{"formula": "Na2InNpSe4", "sg": "P2/m", "xc": "r2SCAN+rVV10", "formation enthalpy [eV/atom]": -1.3}
{"formula": "Li3SbS3", "sg": "Pna21", "xc": "r2SCAN meta-GGA", "formation enthalpy [eV/atom]": -1.1}
{"formula": "Ti6V2Mo", "sg": "P-1", "xc": "r2SCAN meta-GGA", "formation enthalpy [eV/atom]": 0.0}
{"formula": "Fe4Co3", "sg": "R3m", "xc": "r2SCAN meta-GGA", "formation enthalpy [eV/atom]": -0.1}
{"formula": "CsRbZnI4", "sg": "P2_1/m", "xc": "r2SCAN+rVV10", "formation enthalpy [eV/atom]": -1.3}
{"formula": "PbZnCoF6", "sg": "P-31c", "xc": "r2SCAN+U", "formation enthalpy [eV/atom]": -2.5}
{"formula": "Co2Cu", "sg": "P-3m1", "xc": "r2SCAN meta-GGA", "formation enthalpy [eV/atom]": 0.1}
{"formula": "Rh6Zn5Ge", "sg": "Cmmm", "xc": "r2SCAN meta-GGA", "formation enthalpy [eV/atom]": -0.5}
{"formula": "Hf2Pt9Sn", "sg": "P4/mmm", "xc": "r2SCAN meta-GGA", "formation enthalpy [eV/atom]": -0.9}
{"formula": "Ni6SiTe2", "sg": "I4mm", "xc": "r2SCAN meta-GGA", "formation enthalpy [eV/atom]": -0.3}
{"formula": "BiInGa2S6", "sg": "C2/c", "xc": "r2SCAN meta-GGA", "formation enthalpy [eV/atom]": -0.7}
{"formula": "Y2AmF8", "sg": "C2/m", "xc": "r2SCAN meta-GGA", "formation enthalpy [eV/atom]": -4.3}
{"formula": "MnNi4Sn", "sg": "C2/m", "xc": "r2SCAN meta-GGA", "formation enthalpy [eV/atom]": -0.1}
{"formula": "Ti2MnIr", "sg": "P4/mmm", "xc": "r2SCAN meta-GGA", "formation enthalpy [eV/atom]": -0.6}
{"formula": "Ta6Mo", "sg": "C2/m", "xc": "r2SCAN meta-GGA", "formation enthalpy [eV/atom]": -0.1}
{"formula": "Hg2Tl6SeS2", "sg": "C2/m", "xc": "r2SCAN+rVV10", "formation enthalpy [eV/atom]": -0.3}
{"formula": "SrGa2Sb2", "sg": "R-3m", "xc": "r2SCAN+rVV10", "formation enthalpy [eV/atom]": -0.6}
{"formula": "BaCa4Si3", "sg": "P4/mmm", "xc": "r2SCAN meta-GGA", "formation enthalpy [eV/atom]": -0.5}
{"formula": "SrIr2Zn", "sg": "R-3m", "xc": "r2SCAN meta-GGA", "formation enthalpy [eV/atom]": -0.3}
{"formula": "BaZrSeS2", "sg": "P4/mmm", "xc": "r2SCAN+rVV10", "formation enthalpy [eV/atom]": -2.0}
{"formula": "Ba6NiPtAu2", "sg": "R3", "xc": "r2SCAN meta-GGA", "formation enthalpy [eV/atom]": -0.5}
{"formula": "La2Ni2GeAs", "sg": "P-6m2", "xc": "r2SCAN meta-GGA", "formation enthalpy [eV/atom]": -1.0}
{"formula": "burnsite (KCu7CdO2(SeO3)2Cl9)", "xc": "r2SCAN+U", "formation enthalpy [eV/atom]": -1.0}
{"formula": "GdPdAuSi2", "sg": "I-4m2", "xc": "r2SCAN meta-GGA", "formation enthalpy [eV/atom]": -0.8}